Simulation summary

According to r²SCAN+rVV10, NMe3 adsorbed on α-quartz SiO2(0001) with 9.7 geminal silanols per nm² (coverage 0.70 per nm², intact) (remark: this method missed its lab check) has an Ead (negative values indicate attraction to the surface) of -0.77 eV.
According to RPBE//rev-vdW-DF2, Cl(ads) on Si-precovered, Si-terminated C54-TiSi2(111) (17.6 Si adatoms per nm²) (1.36 nm² cell) (remark: the same calculation in rev-vdW-DF2 missed its lab check on clean surfaces; the surface itself rearranges; the layer rearranges into a lower form than its reference; the layer has a lower arrangement that the search missed; the search may have missed a lower arrangement of the layer) has an adsorption energy, with more negative values meaning stronger binding of -3.47 eV and a shift in adsorption energy vs. the clean surface (positive if weaker) of -0.60 eV.
According to ωB97M-V//r²SCAN+rVV10, clean monoclinic ZrO2(001) substrate after TiCl4 adsorption (coverage 0.93 per nm², intact) (remark: not checked against measurements; the surface is metastable, as it has a lower form; at best metastable, as a reacted form is lower in r2SCAN+rVV10) has an Ead (negative values indicate attraction to the surface) of -3.26 eV.
At the rev-vdW-DF2 level, dmbd adsorbed on Ru(10-15) (dmbd: 2,3-dimethylbutadiene) (remark: this method missed its lab check) shows an adsorption energy, with more negative values meaning stronger binding of -3.17 eV and a formation energy relative to CH4(g) and H2(g) of 2.64 eV.
At the r²SCAN+rVV10 level, (allyl)(cyclopentadienyl)palladium adsorbed on bare Cu(111) (coverage 1.14 per nm², intact) (remark: this method missed its lab check; partly dissociated, with a bond stretched by over 18%) shows an Ead (negative values indicate attraction to the surface) of -1.53 eV.
At the RPA+rSE@PBEsol//r²SCAN+rVV10 level, NH3 adsorbed on AlN(0001), with NH2 on three in four of the top Al atoms and NH3 on the rest (coverage 1.00 per nm², intact) (remark: not checked against measurements; the slab has an unscreened polarization field) shows an Ead (negative values indicate attraction to the surface) of -0.23 eV.
At the r²SCAN+rVV10 level, W(CO)6 adsorbed on Mo(110), with half a layer of O in threefold hollows (2×1) (coverage 0.89 per nm², intact) (remark: not checked against measurements; at best metastable, as a reacted form is lower in r2SCAN+rVV10) shows an Ead (negative values indicate attraction to the surface) of -0.92 eV.
At the optB88-vdW//rev-vdW-DF2 level, I(ads) as an atomic adsorbate on Si-terminated NiSi2(111) (remark: the same calculation in rev-vdW-DF2 missed its lab check) shows an adsorption energy, with more negative values meaning stronger binding of -2.53 eV and a formation energy relative to HI(g) and H2(g) of -1.45 eV.
According to r²SCAN+rVV10, C2H4 on Si(111) terminated by one CH3 group per surface Si atom (coverage 0.87 per nm², intact) (remark: not checked against measurements; at best metastable, as a reacted form is lower in r2SCAN+rVV10) has an Ead (negative values indicate attraction to the surface) of -0.16 eV.
According to rev-vdW-DF2//r²SCAN+rVV10, N2 on β-Si3N4(0001) with surface coverages of 6.0 NH2/nm² and 6.0 NH/nm² (coverage 0.67 per nm², intact) (remark: not checked against measurements) has an Ead (negative values indicate attraction to the surface) of -0.11 eV.
At the r²SCAN+rVV10 level, EtCOOH adsorbed on fluorinated α-Al2O3(0001), with 15.3 bridging F per nm² (coverage 0.73 per nm², intact) (remark: not checked against measurements) shows an Ead (negative values indicate attraction to the surface) of -0.37 eV.
At the RPA+rSE@PBEsol//r²SCAN+rVV10 level, aniline adsorbed on hydroxylated monoclinic HfO2(001), with 7.6 bridging OH per nm² (coverage 0.95 per nm², intact) (remark: not checked against measurements) shows an Ead (negative values indicate attraction to the surface) of -1.31 eV.
According to RPBE//rev-vdW-DF2, IrF5(ads) on Ir(111) (remark: the same calculation in rev-vdW-DF2 missed its lab check) has an adsorption energy, with more negative values meaning stronger binding of -2.15 eV and a formation energy (reference species: Ir(s), HF(g), H2(g)) of 3.97 eV.
At the RPA@PBEsol//r²SCAN+rVV10 level, EtOH adsorbed on Si0.5Ge0.5(100)-(2×1), with one H on each dimer atom (coverage 0.82 per nm², intact) (remark: not checked against measurements; one random arrangement of the alloy) shows an Ead (negative values indicate attraction to the surface) of -0.25 eV.
At the optB88-vdW//rev-vdW-DF2 level, RhCp(CO)2 adsorbed on Rh(111) precovered with 5.1 H per nm² (1.57 nm² cell) (remark: the same calculation in rev-vdW-DF2 missed its lab check on clean surfaces) shows an adsorption energy, with more negative values meaning stronger binding of -3.13 eV.
At the ωB97M-V//r²SCAN+rVV10 level, ZnEt2 adsorbed on hydroxylated wurtzite ZnO(10-10), with 3.0 terminal OH, 3.0 bridging OH and 3.0 H2O per nm² (coverage 0.75 per nm², intact) (remark: not checked against measurements) shows an Ead (negative values indicate attraction to the surface) of -0.79 eV.